Computed values

Task: estimate the transition-state theory on rev-vdW-DF2//r2SCAN+rVV10 result for the reaction HfCp(NMe2)3 → C11H22HfN3* + H* (by C-H scission; HfCp(NMe2)3 = (cyclopentadienyl)tris(dimethylamido)hafnium) at a full inhibitor layer of butyl(dimethylamino)dimethylsilane (bound by SiMe2(nBu)(NMe2) → SiC8H20N* + ½ H2; 1.9 per nm²) on bare Ru(0001) slab (surface cell area 1.57 nm², p = 10 Pa) (remark: not checked against measurements; the inhibitors move aside, over an unknown barrier; with estimated vibrations).
Answer: Arrhenius activation energy of the surface reaction starting from the adsorbed state at 250 °C 1.24 eV, log10 of the rate constant from the adsorbed state in s⁻¹ at 250 °C -3.6 and log10 of the reactive sticking coefficient at 250 °C -17.3

Task: estimate the transition-state theory on r2SCAN+rVV10 result for the reaction C5H7O2* + H2 → Hacac + H* at a full inhibitor layer of acetylacetone (enol) (bound by Hacac → C5H7O2* + H*; 2.6 per nm²) on bare C54 TiSi₂(001) surface (surface cell area 1.57 nm², p = 10 Pa) (remark: this method missed its lab check on layers' densities and losses; from a constrained structure, not a true saddle; the slab has a lower form; with estimated vibrations).
Answer: Arrhenius activation energy of the surface reaction starting from the adsorbed state at 250 °C 0.87 eV, log10 of the pre-exponential factor for the reaction from the adsorbed state in s⁻¹ at 250 °C 10.9, log10 of the rate constant from the adsorbed state in s⁻¹ at 250 °C 2.5 and log10 of the reactive sticking coefficient at 250 °C -21.4

Task: estimate the transition-state theory on HSE06-D3(BJ)//r2SCAN+rVV10 result for the reaction O-H* + Hf(NMe2)4 → O-Hf(NMe2)3* + HNMe2 (Hf(NMe2)4 = tetrakis(dimethylamido)hafnium) at a full inhibitor layer of isopropanol (bound by iPrOH + OH* → C3H7O* + H2O; 5.0 per nm²), less one molecule per cell, on amorphous HfO2 with 6.7 OH per nm² (1.19 nm² cell, gas at 10 Pa) (remark: not checked against measurements; one patch of a glass that a learned potential made; with estimated vibrations).
Answer: Arrhenius activation energy of the surface reaction starting from the adsorbed state at 250 °C 2.62 eV, log10 of the rate constant from the adsorbed state in s⁻¹ at 250 °C -15.3, log10 of the reverse rate constant in s⁻¹ at 250 °C 9.5 and log10 of the reactive sticking coefficient at 250 °C -28.3

Task: estimate the transition-state theory on optB88-vdW//r2SCAN+rVV10 result for the reaction O-H* + Y(MeCp)3 → O-Y(MeCp)2* + MeCpH (Y(MeCp)3 = tris(methylcyclopentadienyl)yttrium) on amorphous SiO₂ with 4.1 OH/nm² (surface cell area 1.45 nm², p = 10 Pa) (remark: r2SCAN+rVV10 missed its lab check on sticking probabilities; one patch of a glass that a learned potential made; the slab has a lower form).
Answer: Arrhenius activation energy of the surface reaction starting from the adsorbed state at 250 °C 0.48 eV, log10 of the rate constant from the adsorbed state in s⁻¹ at 250 °C 8.2, log10 of the reverse rate constant in s⁻¹ at 250 °C 4.4 and log10 of the reactive sticking coefficient at 250 °C 0.0